{"compound": "Ge2BiSbTe5", "space_group": "Cm, No. 8", "method": "HSE06 hybrid DFT", "remark": "doubtful: the gap is so narrow that the bands may be crossed or inverted", "calculated band gap [eV]": 0.14}
{"compound": "TiGeO4", "space_group": "F-43m, No. 216", "method": "r2SCAN meta-GGA", "density [g/cm³]": 2.265, "mean distance to the nearest neighbour [Å]": 1.743, "mean distance from Ti to its 4 nearest neighbours [Å]": 1.796, "mean distance from Ge to its 4 nearest neighbours [Å]": 1.732}
{"compound": "Zr5Al", "space_group": "Cmmm, No. 65", "method": "PET-MAD-S 1.6 (machine-learned potential)", "remark": "without LO-TO splitting", "highest zone-center phonon frequency [cm-1]": 237}
{"compound": "In4P2BiSb", "space_group": "P-4m2, No. 115", "method": "PBEsol+D3", "shear modulus (Hill average) [GPa]": 20.33, "Young's modulus (Hill average) [GPa]": 54.17, "elastic constant C11 [GPa]": 85.19, "elastic constant C12 [GPa]": 32.61, "elastic constant C13 [GPa]": 43.46, "elastic constant C33 [GPa]": 74.34}
{"compound": "Ba2Sb2O5", "space_group": "P2_1/c, No. 14", "method": "GW (G0W0@r²SCAN)", "calculated smallest direct gap [eV]": 3.101}
{"compound": "ordered Mg0.5Hg0.25Zn0.25S", "space_group": "P3m1, No. 156", "method": "DFT (PBEsol)", "remark": "doubtful", "static dielectric constant": 9.7}
{"compound": "ordered Sc0.25In0.5Al0.25N", "space_group": "P2/m, No. 10", "method": "WC", "remark": "doubtful: it includes the strain energy of another functional's geometry", "formation energy [eV/atom]": -0.68}
{"compound": "HfAuLi2", "space_group": "F-43m, No. 216", "system": "lattice parameters set to HfAuZn2 values", "method": "HSE06 hybrid DFT", "calculated band gap [eV]": 0.00}
{"compound": "Sr2CdI6", "space_group": "P-31m, No. 162", "method": "MACE-MPA-0+D3(BJ) (machine-learned potential)", "volume [Å³/atom]": 41.8}
{"compound": "Mg3Te2S", "space_group": "Cc, No. 9", "system": "at 1 GPa", "method": "HISS", "calculated band gap [eV]": 3.66}
{"compound": "LaPd4Ag2", "space_group": "I4/mmm, No. 139", "method": "DFT (PBEsol)", "remark": "without LO-TO splitting", "highest zone-center phonon frequency [cm-1]": 238}
{"compound": "YTiSb", "space_group": "P4/nmm, No. 129", "method": "r2SCAN meta-GGA", "resistivity times mean free path, ρλ (along c) [10⁻¹⁶ Ω m²]": 50.62}
{"compound": "La2Ag3AuSi4", "space_group": "C222, No. 21", "system": "at 4.5 GPa", "method": "PET-MAD-S 1.6 (machine-learned potential)", "volume [Å³/atom]": 18.7}
{"compound": "chalcopyrite lithium thioindate", "method": "r2SCAN meta-GGA", "lowest optical phonon at the zone centre (negative if imaginary) [cm⁻¹]": 88.03, "mean electronic relative permittivity": 4.615, "long-wavelength refractive index (mean over directions)": 2.148, "birefringence (extraordinary less ordinary index)": 0.062, "experiment": "LiInS2 (Pna21): refractive index 2.4126 (single crystal, at 425 nm, middle principal value, as-grown)"}
{"compound": "NiAg3", "space_group": "I4/mmm, No. 139", "method": "TM", "density of states within about 0.2 eV of the Fermi level [states/eV per atom]": 0.493, "mean Fermi velocity [10⁵ m/s]": 5.672}
{"compound": "VW2CN2", "space_group": "C2", "system": "at 10 GPa", "method": "PET-OMAD-S (machine-learned potential)", "lowest optical phonon at the zone centre (negative if imaginary) [cm⁻¹]": 226.3}